Simulation summary

Pr$_2$NiGa$_{12}$ (P4/nbm); r2SCAN; density: 7.00 g/cm^3; signed distance to the hull of all other phases (positive above): -8 meV/atom; DOS at E$_F$: 0.23 per eV per atom
LiPdIn$_4$ (I4/mcm); r²SCAN+rVV10; density: 7.61 g/cm^3; E$_{coh}$ per atom: 3.13 eV per atom; DOS at E$_F$: 0.322 per eV per atom
CaMg$_2$F$_6$ (P4$_2$/mnm); r2SCAN; density: 3.02 g/cm^3; E$_{coh}$ per atom: 5.12 eV per atom
Ca$_3$GaN$_3$ (P2$_1$/c); r2SCAN; density: 3.71 g/cm^3; signed distance to the hull of all other phases (positive above): 16 meV/atom; E$_{coh}$ per atom: 4.30 eV per atom
cubic As$_4$O$_6$; r²SCAN+rVV10; density: 4.03 g/cm^3; signed distance to the hull of all other phases (positive above): 8 meV/atom; E$_{coh}$ per atom: 4.23 eV per atom; vs observed: density = 3.865 g/cm³ (arsenolite, X-ray density), cohesive energy = 4.1007 eV per atom (arsenolite, 0 K)
LaGaSe$_2$ (R-3m); r²SCAN+rVV10; density: 5.23 g/cm^3; signed distance to the hull of all other phases (positive above): 207 meV/atom; E$_{coh}$ per atom: 4.59 eV per atom
CsSmSiS$_4$ (P2$_1$2$_1$2$_1$); r2SCAN; density: 3.75 g/cm^3; signed distance to the hull of all other phases (positive above): -54 meV/atom; vs observed: CsSmSiS4 (orthorhombic): density = 3.814 g/cm³ (single crystal, X-ray density)
SrNi$_4$O$_8$ (R-3m); r²SCAN+U+rVV10; density: 4.55 g/cm^3; signed distance to the hull of all other phases (positive above): 63 meV/atom
Zr$_{36}$O (P-3m1), non-spin-polarized; r2SCAN; density: 6.45 g/cm^3; E$_{coh}$ per atom: 5.76 eV per atom; DOS at E$_F$: 0.726 per eV per atom
Mn$_3$WO$_6$ (R-3); r2SCAN; density: 6.31 g/cm^3; signed distance to the hull of all other phases (positive above): 29 meV/atom; E$_{coh}$ per atom: 5.59 eV per atom
Hg$_2$As$_3$Br (C2/c); r²SCAN+rVV10; density: 7.68 g/cm^3; signed distance to the hull of all other phases (positive above): -33 meV/atom; E$_{coh}$ per atom: 2.22 eV per atom
Cu$_3$Ru$_4$O$_{12}$ (Im-3); r2SCAN; density: 6.61 g/cm^3; signed distance to the hull of all other phases (positive above): -6 meV/atom; E$_{coh}$ per atom: 4.75 eV per atom; DOS at E$_F$: 0.25 per eV per atom